Computed values

formula	space group	system	functional	remark	result
hexagonal La2O3	-	N–Zr defect pair (N_O–Zr_La), global-minimum configuration found for each charge state	r2SCAN	the supercell may bias an open shell's anisotropy; not checked against measurements	dE_f/dε_∥ ((001) biaxial strain, tension positive, charge state +3, EF = E_VBM) 61 meV/%; rate of change of the formation energy with uniaxial-stress tensile strain along [100], q = +3, Fermi energy at the valence band edge, lowest value over orientations -15 meV/%; max ∂E_form/∂ε for [100] uniaxial stress, tension positive, maximum taken over orientations, charge state q = +3, εF = VBM 36 meV/%
Mo((CH3)3CN)(N(CH3)2)2 adsorbed on Mo/Si-terminated tetragonal MoSi2(110)	-	-	optB88-vdW//rev-vdW-DF2	the same calculation in rev-vdW-DF2 missed its lab check	formation energy relative to Mo(s), CH4(g), NH3(g) and H2(g) 3.94 eV
reaction SiCH3* → CH3* + Si* on Si-terminated NbSi2(10-12) precovered with 9.8 C per nm²	-	A = 1.53 nm²	rev-vdW-DF2	this method missed its lab check on clean surfaces' barriers; the surface itself rearranges; the layer rearranges into a lower form than its reference; the layer has a lower arrangement that the search missed; counts from the reactant's rearranged layer; the top may be too high, as its layer is in a higher form than the reactant's; the search may have missed a lower arrangement of the layer; may include a further rebuilding of the surface; the layer is metastable	Ea from the adsorbed reactant 1.80 eV
hafnium zirconium oxide (HfZrO4)	Pc, monoclinic	F–Ti defect pair (F_O–Ti_Hf), polar orthorhombic phase, Hf and Zr in alternate (001) planes, charge +1, on the O site with 2 Hf at 2.04 to 2.13 Å and 1 Zr at 2.17 Å, atom: Hf with 6 O at 2.09 to 2.21 Å and 1 F at 2.11 Å, 2.1 Å from the defect	HSE06 ΔSCF on r²SCAN geometries	such values missed their lab check, which had only other elements; the frozen core may make Hf's shifts 10 to 20% too large	Hf 4f XPS chemical shift relative to the defect-free host 0.41 eV
gallium nitride (GaN)	-	In–Zn defect pair (In_Ga–Zn_Ga), total magnetic moment 1 μB for q = 0 and 0 μB for q = -1	r2SCAN	such barriers missed their lab check, and real ones can be far lower	nonradiative hole capture barrier in the Marcus approximation, charge state -1 before capture 0.00 eV
SiO2	-	O knock-on, alpha-quartz phase, 2 bonds to silicon, simulation cell of 180 atoms at 0 K, initial velocity roughly 3° from [10-10] and 28° from head-on to a bonded neighbour, Si atom 1.4 Å forward along that line and 0.8 Å off it	r²SCAN molecular dynamics	this method missed its lab check in oxides; from the kinematics of one head-on collision with a free atom	kinematic threshold energy Eth of incident H ions for any lasting lattice damage 153 eV; kinematic threshold energy Eth of incident He ions for any lasting lattice damage 53.4 eV; kinematic threshold energy Eth of incident B ions for any lasting lattice damage 35.5 eV; kinematic threshold energy Eth of incident F ions for any lasting lattice damage 34.5 eV; kinematic threshold energy Eth of incident Ar ions for any lasting lattice damage 41.9 eV; kinematic threshold energy Eth of incident As ions for any lasting lattice damage 59.0 eV
the reaction HCOOH* → HCOO* + H* on Ru(0001) precovered with 2.9 tmm per nm²	-	1.02 nm² cell, tmm: trimethylenemethane	optB88-vdW//rev-vdW-DF2	not checked against measurements	reaction energy for separately adsorbed reactants and products -0.95 eV
one F atom replacing one O atom in a-InGaZnO4 at a reduced density of 4.75 g/cm³	-	on the oxygen site formerly bound to gallium at 1.88 Å, zinc at 2.01 Å and indium at 2.26 and 2.45 Å	HSE06 (relaxed in HSE06)	a learned potential made the glass; not checked against measurements; one site in one model; one of its charges may have a lower form; includes a lasting rearrangement of the glass	(−1/+1) defect level below the bottom of the conduction band -0.15 eV
t-phase (P42/nmc) HfO2 with Sr dopants on 3.12% of cation sites and both compensating (1.56%) and uncompensated (3.12%) vacancies on the O sublattice	-	zero external stress, random alloy modelled by one Hf31SrO61 SQS	r2SCAN	the same calculation in r2SCAN+rVV10 missed its lab check; the tetragonal cell is distorted, and is tetragonal only on average	ΔE relative to the polar Pca2_1 phase 38.3 meV per formula unit
bare iridium (111) substrate	-	band of the umbrella of CH3 bonded to Ir (one mode per cell) at the reacting site before the step Me* + H* → CH4 (earlier: CH4 dissociates at a bond to H), simulation cell of 1.0 nm²	r²SCAN+rVV10	such values missed their lab check in r2SCAN+rVV10	harmonic frequency 1202 1/cm; harmonic freq. (deuterated, H → D) 914 1/cm
hydroxylated wurtzite ZnO(0001), with 5.6 bridging OH per nm²	-	reaction O-SnBr3* + H2O → O-SnBr2(OH)* + HBr (co-reactant's ligand exchange; following O-H* + SnBr4 → O-SnBr3* + HBr; the grafted Sn is bonded to one O and one OH of the surface), 1.08 nm² cell	HSE06-D3(BJ)//r²SCAN+rVV10	not checked against measurements; the polar slab has an unscreened field; the reference surface relaxed to a lower form	E_ads before reaction (negative = bound) -1.31 eV
bare m-HfO2(001) surface	-	O atom (bonded to H and C, and to Hf of the surface; donating an H bond to O) of intact adsorbed hexafluoroacetylacetone (enol), adsorbed at an areal density of 0.95/nm²	HSE06 ΔSCF on r²SCAN+rVV10 geometries	not checked against measurements; the surface is metastable, as it has a lower form; at best metastable, as a reacted form is lower; a bond of the surface opens	oxygen 1s core-level binding-energy shift relative to O bonded to H and C in gaseous Hhfac -1.91 eV
Zn2SnO4 (P4122) doped with Ga on 3.12% of the Zn sites (7.7×10²⁰ cm⁻³)	-	uncharged dopants in a regular array, each next to 6 oxygen atoms, r2SCAN lattice as before doping, point symmetry 2 at the dopant, SOC ignored	LAK on r²SCAN geometries	not checked against measurements; another form is close in energy, and other methods may prefer it	band velocity at EF normalised to the undoped value after correction for band folding by the dopant array 1; unfolded spectral weight at the Fermi level 99 %; fraction of the band's weight on gallium at the Fermi surface 1.2 %; pre-doping band weight on the replaced atom at EF 0.6 %
diamond (C)	-	Na on a lattice site (Na_C), charge -1, spin 1, about C2v symmetry, nucleus: Na with 12 C at 1.87 to 2.57 Å, part of the defect, 1.87 Å from the atom with the most spin	HSE06	the isotropic part lacks core polarization	²³Na isotropic hyperfine coupling constant -18.5 MHz; b(²³Na) [A∥ = a + 2b] -17.8 MHz
SiH3CH3* → SiH2CH3* + H*, Ni/Si-terminated NiSi(111), 0.6 iPr-dad nm⁻² precoverage	-	1.54 nm² cell, iPr-dad: 1,4-diisopropyl-1,4-diazabutadiene	harmonic transition-state theory on r²SCAN+rVV10//rev-vdW-DF2	the same calculation in rev-vdW-DF2 missed its lab check on clean surfaces' barriers; the saddle is mainly another motion than the bond's breaking	log10 kb (s⁻¹ per site, unit coverages) at 300 °C -1.4; log10 of the probability of reaction per impinging gas molecule at 300 °C, provided the layer does not block it -1.5
amorphous 10:1:1 indium-gallium-zinc oxide	-	O atom (bonded to 3 In at 2.06 to 2.09 Å), pristine, quenched model 5	r²SCAN with semicore states	such values missed their lab check; a learned potential made the glass	¹⁷O C_Q 4.82 MHz
amorphous Si3N4 surface with 4.3 F/nm² and 4.3 NH/nm²	-	etch step (*N)3SiF + FNO(g) → (*N)2SiF2 + *N(NO) (FNO breaking the Si-N back bond), Si site with initial bond lengths Si-F 1.58 Å and Si-N 1.73, 1.77, 1.80 Å, breaking the 1.77 Å bond, 1.16 nm² cell	HSE06-D3(BJ)//r²SCAN+rVV10	one patch of a glass that a learned potential made; one site of one small amorphous model; the surface is metastable, as it has a lower form	calculated gap between the highest occupied and lowest unoccupied levels of the thin slab before reaction, including surface states 4.97 eV; energy of the highest occupied state of the initial slab, referenced to vacuum -6.93 eV; energy of the lowest unoccupied state of the initial slab, referenced to vacuum -1.96 eV
amorphous Ga-Zn oxide (Ga:Zn = 1:2)	-	Zn atom (bonded to 4 O; 3.99 Å from the defect) at interstitial H (charge -1; as H on metal; nearest metals Zn at 1.6 Å, Zn at 1.8 Å, Ga at 3.2 Å, Ga at 3.4 Å and Zn at 3.5 Å)	HSE06 on r²SCAN geometries	such values missed their lab check; a learned potential made the glass; usually not the lowest form at this charge; includes a lasting rearrangement of the glass	⁶⁷Zn NMR quadrupolar coupling parameter C_Q 27.8 MHz
SiBr2I2* dissociation to SiBrI2* + Br* over Si-terminated HfSi(210) (lattice constants b < c < a)	-	-	harmonic transition-state theory on r²SCAN+rVV10//rev-vdW-DF2	the same calculation in rev-vdW-DF2 missed its lab check on barriers; it probably has a faster way to split	log10 kb (s⁻¹ per site, unit coverages) at 300 °C 5.5; log10 γ at 300 °C, γ = reaction probability per gas-surface collision 0.0
aluminum nitride (AlN)	-	Zn–Zr defect pair (Zn_Al–Zr_Al), charge +1, spin 1/2, about Cs symmetry, nucleus: N with 4 Al at 1.89 to 1.90 Å, 2.92 Å from the atom with the most spin	r²SCAN on HSE06 geometries	in a test radical the isotropic part was over 25% off the all-electron value	a_iso(¹⁴N) 3.62 MHz; ¹⁴N anisotropic hyperfine constant b (A∥ = a + 2b) 2.81 MHz
magnesium cadmium telluride (Mg3CdTe4)	P-43m, cubic	Mn replacing Mg (Mn_Mg), alloy with an ordered atomic arrangement	DD-RSH-CAM	-	d_min(Mn–Te), q = 0 2.81 Å; Δr(Mn) from the lattice site, q = 0 0.00 Å
rearranged form of amorphous Al2O3 with OH, then modified (OH replaced by Br: 0.9 per nm²)	-	recoil ejection of Br from the surface, kick along the outward normal to the Br atom, which has 1 Br-Al bond to the surface and lies 0.55 Å below the highest atom, 1.11 nm² cell at 0 K, one trajectory after a recoil of 6.992 eV	r²SCAN molecular dynamics	the fragment may still share charge with the slab where its flight was stopped; a learned potential made the glass	local magnetic moment in the atomic spheres of the Br at 113.8 fs 0.00 μ_B; local magnetic moment in the atomic spheres of the Br at 134.8 fs 0.00 μ_B
tantalum silicide (Ta2Si)	I4/mcm, tetragonal	unsupported Ø 0.45 nm nanowire with [100] axial orientation, made, 6 atoms per unit cell, composition Ta4Si2	PBEsol + non-self-consistent spin-orbit coupling on rescaled r²SCAN geometries	-	density of states at the Fermi level 1.04 states/(eV atom)
beta-Ga2O3	C2/m, monoclinic	S–vacancy defect pair (S_O–V_Ga), with the Ga site 4-coordinated by O (⟨d⟩ = 1.84 Å) and the O site 3-coordinated by Ga (⟨d⟩ = 1.87 Å), net spin moment 0 μ_B at q = +3, 1 μ_B at q = +2	r2SCAN	it has rearranged away from the named sites; the same atoms are lower as another defect; one charge is never the lowest (negative U); one vibration describes it poorly; the host also self-traps holes; such values missed their lab check	emission FWHM at 0 K for hole capture in charge state +2 0.49 eV